Calculated properties

When SnSbAsO6 [P312] is calculated with MACE-MPA-0 (machine-learned potential), the shear modulus (Hill average) is 41.04 GPa, the Young's modulus (Hill average) is 109.2 GPa, the elastic constant C11 is 227.1 GPa, the elastic constant C12 is 114.3 GPa, the elastic constant C13 is 59.30 GPa and the elastic constant C33 is 120.5 GPa.
We ran optB88-vdW on AsOsPd [F4̄3m] and found that its density of states within about 0.2 eV of the Fermi level is 0.470 states/eV per atom and its mean Fermi velocity is 6.716 10⁵ m/s.
We ran DFT (LDA) on B20 NiSi [P213] (+2.4% uniaxial strain along [111], other dimensions held) and found that its density of states within about 0.2 eV of the Fermi level is 0.344 states/eV per atom, its energy relative to the unstrained cell is 6.092 meV/atom and its uniaxial stress, positive in tension is 7.126 GPa.
When Ga₄O₇Sr [C2/c] (+1.5% uniaxial strain along [010]) is calculated with DFT-r2SCAN, the longest distance from Ga to its first shell of neighbours is 1.889 Å and the mean transverse strain is -0.410 %.
When Rh₃Sc₂Y [P4/mmm] is calculated with DFT (LDA), the formation energy is -0.93 eV per atom.
When Bi₂SSe₂ [R3̄m] is calculated with r²SCAN+D3(BJ), the formation energy is -0.47 eV per atom.
When BeTe [F-43m] (+2.4% biaxial strain in the (110) plane, other dimensions held) is calculated with DFT-PBEsol, the energy relative to the unstrained cell is 10.76 meV/atom and the mean in-plane stress, positive in tension is 3.309 GPa.
We ran r²SCAN-L on B₂NiPt [I4̄m2] (at 4.5 GPa) and found that its volume is 12.2 Å³ per atom.